{"compound": "amorphous InGaZnO4", "system": "In atom (bonded to 6 O; 3.80 Å from the defect) at interstitial H (charge -1; as H on metal; nearest metals In at 1.7 Å, Ga at 2.4 Å, In at 2.6 Å, In at 3.1 Å and In at 3.2 Å)", "method": "HSE06 on r²SCAN geometries", "remark": "such values missed their lab check, which had only other elements; a learned potential made the glass; usually not the lowest form at this charge", "QCC C_Q for In-115 [MHz]": -121}